{"formula": "SrCa5Te6", "sg": "C2/m, No. 12", "case": "I_Te defect (site 1 of 2), 1 in 18", "xc": "r2SCAN meta-GGA", "remark": "doubtful", "energy of substitution [eV]": 0.83}
{"formula": "rhombohedral Bi2Se3", "sg": "R-3m", "case": "Pt substituting for Bi, 1 in 14", "xc": "r2SCAN meta-GGA", "remark": "doubtful: it includes the strain energy of another functional's geometry", "energy of substitution [eV]": 1.48}
{"formula": "chalcopyrite ZnSnAs2", "sg": "I-42d", "case": "Mo substituting for Zn, 1 in 8", "xc": "SevenNet-l3i5 (machine-learned potential)", "energy of substitution [eV]": 1.61}
{"formula": "L12 Fe3Pt", "sg": "Pm-3m", "case": "Ti substituting for Pt, 1 in 8", "xc": "r2SCAN meta-GGA", "remark": "doubtful", "energy of substitution [eV]": 1.09}
{"formula": "TiPdPb", "sg": "F-43m, No. 216", "case": "Sb_Pb defect, 1 in 8", "xc": "r2SCAN meta-GGA", "energy of substitution [eV]": -0.62}
{"formula": "La8P3NS3", "sg": "R-3m", "case": "Te substituting for S, 1 in 6", "xc": "r2SCAN+SOC", "remark": "doubtful: it includes the strain energy of another functional's geometry", "energy of substitution [eV]": 1.72}
{"formula": "HgZn2SSe2", "sg": "Imm2, No. 44", "case": "I_Se defect (next to 2 Hg and 2 Zn), 1 in 10", "xc": "vdW-DF3-opt2", "remark": "doubtful: it includes the strain energy of another functional's geometry", "energy of substitution [eV]": 0.59}
{"formula": "IrNiSe4", "sg": "C2/m, No. 12", "case": "Te_Se defect (next to 2 Ir and 1 Ni), 1 in 24", "xc": "PET-OMat-S (machine-learned potential)", "remark": "doubtful: it includes the strain energy of another functional's geometry", "energy of substitution [eV]": 0.14}
{"formula": "D019 WIr3", "case": "Cu_W defect, 1 in 6", "xc": "PET-OMat-S (machine-learned potential)", "energy of substitution [eV]": 1.50}
{"formula": "Ga7P5Sb2", "sg": "Cm, No. 8", "case": "In_Ga defect (site 3 of 7), 1 in 21", "xc": "r2SCAN+rVV10", "energy of substitution [eV]": 0.12}
{"formula": "Pt4S2Se3Te3", "case": "Sb_Te defect (site 1 of 3) in a sheet, 1 in 6", "xc": "r2SCAN+D3(BJ)", "energy of substitution [eV]": 0.04}
{"formula": "cubic CaSiO3 perovskite", "sg": "Pm-3m, No. 221", "case": "Ta_Ca defect, 1 in 8", "xc": "GGA-PBEsol", "remark": "doubtful: the cell's symmetry or starting geometry may have kept it from a lower structure", "energy of substitution [eV]": 9.69}
{"formula": "Sr2Ag3Zn", "sg": "Fmmm, No. 69", "case": "Ba_Sr defect (next to 8 Ag and 4 Zn), 1 in 12", "xc": "GGA-PBEsol", "energy of substitution [eV]": 0.09}
{"formula": "La5InTe4", "sg": "I4/m, No. 87", "case": "S_Te defect, 1 in 16", "xc": "DFT-LDA", "remark": "doubtful: it includes the strain energy of another functional's geometry", "energy of substitution [eV]": -0.99}
{"formula": "LaIr4Se8", "sg": "R-3m, No. 166", "case": "I_Se defect (site 1 of 2), 1 in 16", "xc": "r2SCAN meta-GGA", "energy of substitution [eV]": -0.30}
{"formula": "GaSiTe4", "sg": "I-4", "case": "I substituting for Te, 1 in 20", "xc": "SevenNet-l3i5 (machine-learned potential)", "remark": "doubtful: it relaxed to a cell whose proportions differ from the given one's by over 8%", "energy of substitution [eV]": -0.44}